## an O vacancy near the interface of SiO2 on Si(001) (model 2), 5.2 Å into the amorphous SiO2 from interface 1, at a site bonded to 2 Si
HISS results
remark: one site in one model; shallow levels aren't counted
equilibrium charge state for any Fermi level position in the Si gap: 0.00 e